First-principles data

1. a-Zn$_2$SiO$_4$, reaction Si-O + NH3 → Si-NH2 + H-O of one molecule with one Si-O bond, at one 1.6 Å bond picked for a low transition state, with the attacked Si bonded to 4 O, and the leaving O to 1 Si and 1 Zn at an angle of 109° to the bond: PBE0-D3(BJ) on r2SCAN+rVV10 geometries (remark: a learned potential made the glass) calculated E$_{LUMO}$ − E$_{HOMO}$ at Γ for the starting cell without the molecule 4.84 eV, calculated cell bandgap at the Γ point with the molecule adjacent, prior to reaction 4.86 eV, calculated band gap E$_g$ of the simulation cell (Γ point, product) 4.95 eV
2. a-CaMgSi$_2$O$_6$, reaction Mg-O + NH3 → Mg-NH2 + H-O of one molecule with one Mg-O bond, at one 1.97 Å bond picked for a low product, with the attacked Mg bonded to 4 O, and the leaving O to 1 Si and 2 Mg at angles of 112° and 125° to the bond: PBE0-D3(BJ) on r2SCAN+rVV10 geometries (remark: a learned potential made the glass; the attacked bond doesn't fully break) calculated E$_{LUMO}$ − E$_{HOMO}$ at Γ for the TS cell 6.41 eV, calculated band gap E$_g$ of the simulation cell (Γ point, product) 6.17 eV
3. amorphous carbon hydrogenated to 36 at.% H (model composition C$_{96}$H$_{54}$), reaction C=C + HCl → C(Cl)-CH of one molecule with one C=C bond, at one 1.36 Å bond picked as typical, with the attacked C bonded to 3 C, and the double bond's other C to 3 C at angles of 117° and 117° to the bond: r2SCAN+rVV10 (remark: the glass is a bond-switching model; a higher saddle may lie on the way) calculated E$_{LUMO}$ − E$_{HOMO}$ at Γ for the TS cell 0.69 eV
4. silicon-rich a-SiN:H ([H] = 13 at.%, cell composition Si$_{52}$N$_{56}$H$_{16}$), reaction Si-Si + NH3 → Si-NH2 + H-Si of one molecule with one Si-Si bond, at one 2.43 Å bond picked for a low transition state, with the attacked Si bonded to 3 N and 1 Si, and the leaving Si to 1 H, 2 N and 1 Si at angles of 106°, 110° and 117° to the bond: r2SCAN+rVV10 (remark: the glass is a bond-switching model; the highest of 2 saddles; leaves out any barrier to the bond's final parting; a higher saddle may lie on the way) calculated E$_{LUMO}$ − E$_{HOMO}$ at Γ for the TS cell 2.30 eV
5. a-HfSiO$_4$, reaction Si-O + CH3OH → Si-OCH3 + H-O of one molecule with one Si-O bond, at one 1.6 Å bond picked for a low transition state, with the attacked Si bonded to 4 O, and the leaving O to 1 Si and 1 Hf at an angle of 151° to the bond: PBE0-D3(BJ) on r2SCAN+rVV10 geometries (remark: a learned potential made the glass) calculated E$_{LUMO}$ − E$_{HOMO}$ at Γ for the starting cell without the molecule 6.72 eV, calculated cell bandgap at the Γ point with the molecule adjacent, prior to reaction 6.81 eV
6. a-HfO$_2$, reaction Hf-O + H2S → Hf-SH + H-O of one molecule with one Hf-O bond, at one 2.48 Å bond picked as typical, with the attacked Hf bonded to 7 O, and the leaving O to 3 Hf at angles of 96° and 138° to the bond: PBE0-D3(BJ) on r2SCAN+rVV10 geometries (remark: a learned potential made the glass; the molecule falls apart with no barrier; the attacked bond doesn't fully break) calculated band gap E$_g$ of the simulation cell (Γ point, product) 6.15 eV
7. amorphous SiO$_2$ containing one OH for every six silicon atoms (simulated as Si$_{36}$O$_{75}$H$_6$), reaction Si-O + CH3OH → Si-OCH3 + H-O of one molecule with one Si-O bond, at one 1.64 Å bond picked as typical, with the attacked Si bonded to 4 O, and the leaving O to 2 Si at an angle of 132° to the bond: PBE0-D3(BJ) on r2SCAN+rVV10 geometries (remark: the glass is a bond-switching model; leaves out any barrier to the bond's final parting) calculated E$_{LUMO}$ − E$_{HOMO}$ at Γ for the TS cell 7.45 eV
8. a-InGaZnO$_4$, reaction Zn-O + CH3OH → Zn-OCH3 + H-O of one molecule with one Zn-O bond, at one 2.05 Å bond picked for a low transition state, with the attacked Zn bonded to 4 O, and the leaving O to 2 Ga and 2 Zn at angles of 99°, 113° and 126° to the bond: PBE0-D3(BJ) on r2SCAN+rVV10 geometries (remark: a learned potential made the glass; the molecule falls apart with no barrier) calculated band gap E$_g$ of the simulation cell (Γ point, product) 3.39 eV